DFT results

Within r²SCAN, a-La0.52Ti0.31Hf0.17Ox (remark: a learned potential made the glass) is found to have a static k value of 23.9. Within r²SCAN, a-Y0.37La0.36Hf0.27Ox (remark: a learned potential made the glass) is found to have a static k value of 22.2. Within r2SCAN+rVV10, a-Si0.58Ca0.16Ti0.15Al0.11Ox (remark: a learned potential made the glass) is found to have a density of 2.720 g/cm3, a Young's modulus of 76.8 GPa, a mean cationic coordination number ⟨CN⟩ of 4.54, an average bond distance of 1.858 Å and a formation energy per atom (E_form) of -3.11 eV/atom. amorphous silicon scandium magnesium oxynitride (Si0.76Sc0.14Mg0.1O1.447N0.255) was studied in a learned potential, where its density equals 2.594 g/cm3, its atom density equals 74.34 atoms/nm³ and its mean cationic coordination number equals 4.25. Within r2SCAN+rVV10, amorphous Ge43As26Te31 (remark: a learned potential made the glass) is found to have a density of 5.265 g/cm3, a Young's modulus of 32.3 GPa, an average coordination number of 3.13, an average bond distance of 2.578 Å and a formation energy per atom (E_form) of 0.0897 eV/atom. amorphous aluminum hafnium oxynitride (Al0.89Hf0.11O1.15N0.27) was studied in r²SCAN (remark: a learned potential made the glass), where its static k value equals 9.89. Within r²SCAN, Co0.68B0.16Zr0.16 metallic glass (remark: a learned potential made the glass) is found to have a density of 8.003 g/cm3, an average coordination number of 12.0, an average bond distance of 2.535 Å and a formation energy per atom (E_form) of -0.0837 eV/atom. a-Hf0.41Al0.34Ti0.25Ox was studied in r2SCAN with HSE06's shift (remark: a learned potential made the glass), where its computed Tauc-plot optical bandgap equals 4.27 eV and its refractive index (633 nm) equals 2.065. Within r2SCAN+rVV10, a-Hf0.36Al0.32La0.32Ox (remark: a learned potential made the glass) is found to have a density of 6.581 g/cm3, a Young's modulus of 105 GPa, a mean cationic coordination number ⟨CN⟩ of 5.83, an average bond distance of 2.174 Å and a formation energy per atom (E_form) of -3.60 eV/atom. Within r2SCAN+rVV10, a-Se0.38Sb0.35Te0.27 (remark: a learned potential made the glass) is found to have a density of 5.520 g/cm3, a Young's modulus of 20.3 GPa, an average bond distance of 2.740 Å and a formation energy per atom (E_form) of -0.105 eV/atom. a-Te0.54Si0.46 was studied in r2SCAN+rVV10 (remark: a learned potential made the glass), where its density equals 4.184 g/cm3, its Young's modulus equals 26.4 GPa, its average coordination number equals 2.92, its average bond distance equals 2.495 Å and its formation energy per atom (E_form) equals 0.0499 eV/atom. Co0.6Fe0.19B0.16Si0.05 metallic glass was studied in r²SCAN (remark: a learned potential made the glass), where its density equals 7.969 g/cm3, its average coordination number equals 12.1, its average bond distance equals 2.437 Å and its formation energy per atom (E_form) equals -0.00500 eV/atom. Within r²SCAN, amorphous silicon aluminum oxynitride (Si0.94Al0.06O1.716N0.17) (remark: a learned potential made the glass) is found to have a computed band gap including tail states of 4.16 eV. a-Si0.87Zn0.13Ox was studied in r²SCAN (remark: a learned potential made the glass), where its static k value equals 4.40. Within r2SCAN+rVV10, amorphous Si24Se50Te26 (remark: a learned potential made the glass) is found to have a density of 4.001 g/cm3, a Young's modulus of 12.6 GPa, an average coordination number of 2.50, an average bond distance of 2.401 Å and a formation energy per atom (E_form) of -0.237 eV/atom. Within r²SCAN, a-Se0.51Ge0.27Sb0.22 (remark: a learned potential made the glass) is found to have a static k value of 22.1.